Computed values

molybdenum dioxide in Pa-3, +3.6% shear strain between [001] and [110] | GGA-PBEsol | density of states within about 0.4 eV of the Fermi level: 0.494 states/eV per atom | spin polarisation near the Fermi level: 23.90 % | largest spin moment on one atom: 1.711 μB | energy relative to the unstrained cell: 5.167 meV/atom | shear stress: 4.426 GPa
Ga2AlNAs2 in P3m1, on the lattice of Ga2AlNP2 | GGA-PBEsol | density of states within about 0.4 eV of the Fermi level: 0.089 states/eV per atom
Rh2ZnPdBi8 in Fmmm | BEEF-vdW | density of states within about 0.4 eV of the Fermi level: 0.411 states/eV per atom
Ag2InSbSe4 in Cmme | r²SCAN | density of states within about 0.4 eV of the Fermi level: 0.212 states/eV per atom
ZrIrCuAl in F-43m | HSE | density of states within about 0.4 eV of the Fermi level: 0.511 states/eV per atom
V4WCr3N4 in Amm2, on the lattice of Nb4WCr3N4 | GGA-PBEsol | density of states within about 0.4 eV of the Fermi level: 0.747 states/eV per atom
Mn3Fe7Co2Pd2 in P4mm, on the lattice of Mn3Fe7Pt2Pd2 | r²SCAN | density of states within about 0.4 eV of the Fermi level: 0.639 states/eV per atom | spin polarisation near the Fermi level: -48.03 % | largest spin moment on one atom: 3.465 μB
Bi2O5 in C2/c | r²SCAN | density of states within about 0.4 eV of the Fermi level: 0.524 states/eV per atom